DFT results

orthorhombic Sr2Bi3 [Immm] | DFT (PBEsol) (remark: without LO-TO splitting) | top optical phonon: 127 cm⁻¹
orthorhombic Au5Ag2Al [Pbam] | DFT (PBEsol) (remark: without LO-TO splitting) | top optical phonon: 259 cm⁻¹
Cr2CoGe [F-43m] | MACE-MPA-0 (machine-learned potential) (remark: without LO-TO splitting) | top optical phonon: 246 cm⁻¹
Au6Cu3Ga2 [P-1] | MACE-MPA-0 (machine-learned potential) (remark: without LO-TO splitting) | top optical phonon: 175 cm⁻¹
orthorhombic CoAl2TeO8 [Cmmm] | PET-OMat-S (machine-learned potential) (remark: without LO-TO splitting) | top optical phonon: 792 cm⁻¹
Sc5Se4S [Immm] | DFT (PBEsol) (remark: without LO-TO splitting) | top optical phonon: 333 cm⁻¹
tetragonal Mn2Co4Ga2C [I4/mmm] | DFT (r2SCAN) (remark: doubtful: it relaxed to a cell whose proportions differ from the given one's by over 8%; without LO-TO splitting) | top optical phonon: 645 cm⁻¹
FeRhNi2 [I4/mmm] | DFT (r2SCAN) (remark: without LO-TO splitting) | top optical phonon: 267 cm⁻¹
cubic Cs2NaTiF6 [Fm-3m] | SevenNet-l3i5 (machine-learned potential) (remark: without LO-TO splitting) | top optical phonon: 461 cm⁻¹
SnSi3C2Ge2 [P3m1] | DFT (PBEsol) (remark: without LO-TO splitting) | top optical phonon: 719 cm⁻¹
cubic LaNiBi [F-43m] | BLYP (remark: without LO-TO splitting) | top optical phonon: 120 cm⁻¹
Sc6SbSe5 [C2/m] | DFT (PBEsol) (remark: without LO-TO splitting) | top optical phonon: 271 cm⁻¹
orthorhombic BaScAgS2Se [Cmcm] | MACE-MPA-0 (machine-learned potential) (remark: without LO-TO splitting) | top optical phonon: 297 cm⁻¹
Sc5SbTe4 [I4/m] | PET-OMat-S (machine-learned potential) (remark: without LO-TO splitting) | top optical phonon: 210 cm⁻¹
trigonal Ta2W3Mo4 [P-3m1] | PET-OMat-S (machine-learned potential) (remark: without LO-TO splitting) | top optical phonon: 242 cm⁻¹
orthorhombic IrCo4Al5 [Cmmm] | PET-OMat-S (machine-learned potential) (remark: without LO-TO splitting) | top optical phonon: 404 cm⁻¹